DFT results

PET-OMAD-S (machine-learned potential) run on ordered La2AsTe0.5S0.5 (space group Imma) finished: lowest optical-branch frequency at the BZ center (negative for an imaginary mode) = 52.16 cm^-1
PET-MAD-S 1.6 (machine-learned potential) run on Zn3AgRh2 (space group Cmmm) finished: lowest optical-branch frequency at the BZ center (negative for an imaginary mode) = 73.83 cm^-1
DFT-PBEsol run on TiRb2F5 (space group Immm) finished: lowest optical-branch frequency at the BZ center (negative for an imaginary mode) = 64.83 cm^-1
DFT-PBEsol run on Ti2GeO6 (space group P4_2/mnm) (remark: doubtful: two programs disagree under PBEsol) finished: lowest optical-branch frequency at the BZ center (negative for an imaginary mode) = -47.29 cm^-1